HSE06 run on Re₃SnS₄Te₄ (R3m), point defect Se(S) (next to 3 Re), substituted fraction x = 1/16 finished: mean density of states in a window of roughly ±0.4 eV centred on E_F = 0.325 states/eV per atom
r2SCAN+rVV10 run on TiRh₆Al₅ (Cmmm), point defect Va(Al) (q = 0) (site 3 of 3), calculated in a cell of 36 atoms finished: mean density of states in a window of roughly ±0.4 eV centred on E_F = 0.294 states/eV per atom